{"formula": "Mn2VSbTe5", "sg": "P3m1", "case": "2D slab, number of layers: 2", "xc": "PBE+D3(BJ)", "cleavage energy E_cl [J/m2]": 0.66}
{"formula": "WMoSe4", "sg": "Cm", "case": "2D slab, 1 ML", "xc": "PET-OMat-S+D3(BJ) (machine-learned potential)", "cleavage energy E_cl [J/m2]": 0.54}
{"formula": "GeBrI", "sg": "P3m1", "case": "2D slab, number of layers: 2", "xc": "LDA", "cleavage energy E_cl [J/m2]": 0.17}
{"formula": "PbSeO3", "sg": "P21/m", "case": "2D slab, number of layers: 2", "xc": "LDA", "cleavage energy E_cl [J/m2]": 1.07}
{"formula": "BiSbSeTe2", "sg": "R3m", "case": "sheet, 1 layer", "xc": "PBE+D3(BJ)", "cleavage energy E_cl [J/m2]": 0.44}
{"formula": "romarchite (SnO)", "case": "2D slab, number of layers: 2", "xc": "PBE+D3(BJ)", "cleavage energy E_cl [J/m2]": 0.58}
{"formula": "SnCuO2", "sg": "P4mm", "case": "sheet, 1 layer", "xc": "PBE+D3(BJ)+U", "remark": "doubtful", "cleavage energy E_cl [J/m2]": 0.36}
{"formula": "BiSbSe3", "sg": "R3m", "case": "2D slab, 1 ML", "xc": "PBE+D3(BJ)", "cleavage energy E_cl [J/m2]": 0.41}
{"formula": "YBi2SbS6", "sg": "Cm", "case": "2D slab, 1 ML", "xc": "vdW-DF-C09", "cleavage energy E_cl [J/m2]": 0.44}
{"formula": "AlCl3", "sg": "C2/m", "case": "2D slab, number of layers: 2", "xc": "r2SCAN+D3(BJ)", "cleavage energy E_cl [J/m2]": 0.20}
{"formula": "BAs", "sg": "P63/mmc", "case": "2D slab, number of layers: 3", "xc": "LDA", "remark": "doubtful: differences from other cells or methods may come from unequal k-meshes, smearings or other settings", "cleavage energy E_cl [J/m2]": 0.13}
{"formula": "MoReS4", "sg": "C2/m", "case": "2D slab, 1 ML", "xc": "PBE+D3(BJ)", "cleavage energy E_cl [J/m2]": 0.59}
{"formula": "Ga2SeS", "sg": "P3m1", "case": "sheet, 4 layers", "xc": "PET-OMAD-S+D3(BJ) (machine-learned potential)", "cleavage energy E_cl [J/m2]": 0.49}
{"formula": "BiSbSe2Te", "sg": "R3m", "case": "2D slab, 1 ML", "xc": "PBE+D3(BJ)", "cleavage energy E_cl [J/m2]": 0.43}
{"formula": "HfSSe", "sg": "P3m1", "case": "sheet, 5 layers", "xc": "PBE", "remark": "doubtful: it includes the strain energy of another functional's geometry", "cleavage energy E_cl [J/m2]": -0.01}
{"formula": "Bi2Te3", "sg": "R-3m", "case": "2D slab, 1 ML", "xc": "PET-OMat-S+D3(BJ) (machine-learned potential)", "cleavage energy E_cl [J/m2]": 0.40}
{"formula": "Sb2Se2Te", "sg": "R3m", "case": "2D slab, number of layers: 3", "xc": "PET-MAD-S 1.6+D3(BJ) (machine-learned potential)", "cleavage energy E_cl [J/m2]": 0.38}
{"formula": "AlNbTe4", "sg": "P2/m", "case": "sheet, 1 layer", "xc": "PBE+D3(BJ)", "cleavage energy E_cl [J/m2]": 0.52}
{"formula": "SnSSe", "sg": "P63mc", "case": "2D slab, number of layers: 2", "xc": "LDA", "cleavage energy E_cl [J/m2]": 0.20}
{"formula": "tolbachite (CuCl2)", "sg": "C2/m", "case": "sheet, 2 layers", "xc": "r2SCAN+D3(BJ)", "cleavage energy E_cl [J/m2]": 0.23}
{"formula": "WMoTe4", "sg": "Cm", "case": "2D slab, 1 ML", "xc": "PBE+D3(BJ)", "cleavage energy E_cl [J/m2]": 0.58}
{"formula": "2H-SnS2", "case": "2D slab, number of layers: 2", "xc": "r2SCAN+rVV10", "cleavage energy E_cl [J/m2]": 0.27}
{"formula": "WMoS4", "sg": "Pmmn", "case": "2D slab, number of layers: 2", "xc": "r2SCAN+D3(BJ)", "cleavage energy E_cl [J/m2]": 0.47}
{"formula": "alpha-PtO2", "sg": "P-3m1", "case": "sheet, 1 layer", "xc": "PET-MAD-S 1.6+D3(BJ) (machine-learned potential)", "cleavage energy E_cl [J/m2]": 0.47}